At the r2SCAN+rVV10 level, Mg₃₄SiTe₃₆ (Pm) shows a shear modulus of elasticity of 13 GPa and a Young's modulus E of 34 GPa.

According to r2SCAN+rVV10, Tl₄Hf₅O₁₂ (P-3) has a shear modulus of elasticity of 30 GPa and a Young's modulus E of 79 GPa.

According to r2SCAN, Sc₂SiAs (I4₁/amd) has a shear modulus of elasticity of 59 GPa and a Young's modulus E of 146 GPa.

According to r2SCAN+rVV10, MoHg₆As₇P₇ (R3) has a shear modulus of elasticity of 12 GPa and a Young's modulus E of 32 GPa.

According to r2SCAN+rVV10, B13C4N13 (Cc) has a shear modulus of elasticity of 103 GPa and a Young's modulus E of 249 GPa.

According to r2SCAN, NiPt₂Sn₃ (P6₃/mmc) has a shear modulus of elasticity of 51 GPa and a Young's modulus E of 135 GPa.

At the r2SCAN level, Co₄Sc₃Cr₂V₃O₁₆ (P2) shows a shear modulus of elasticity of 70 GPa and a Young's modulus E of 186 GPa.

According to r2SCAN, ordered Hg₀.₂₅Cd₀.₇₅O (Pmn2₁) has a shear modulus of elasticity of 11 GPa and a Young's modulus E of 33 GPa.

At the r2SCAN level, Rb₂Ti₆O₆N₃ (P-31m) shows a shear modulus of elasticity of 69 GPa and a Young's modulus E of 176 GPa.

At the r2SCAN+rVV10 level, MgInAlTe4 (I-4) shows a shear modulus of elasticity of 16 GPa and a Young's modulus E of 41 GPa.

According to r2SCAN, CuNi2Se6 (Pnnm) has a shear modulus of elasticity of 40 GPa and a Young's modulus E of 102 GPa.

At the r2SCAN level, cubic Laves phase YRh₂ shows a shear modulus of elasticity of 67 GPa and a Young's modulus E of 176 GPa.

According to r2SCAN+rVV10, PbLa₆HfO₁₂ (R-3) has a shear modulus of elasticity of 40 GPa and a Young's modulus E of 108 GPa.

At the r2SCAN level, CsLi₁₁Nb₁₂O₂₄ (P-3) shows a shear modulus of elasticity of 82 GPa and a Young's modulus E of 200 GPa.

At the r2SCAN level, ScMnFe₅InSn₅ (Cmmm) shows a shear modulus of elasticity of 65 GPa and a Young's modulus E of 162 GPa.

According to r2SCAN, Hf₆N (R-3) has a shear modulus of elasticity of 68 GPa and a Young's modulus E of 175 GPa.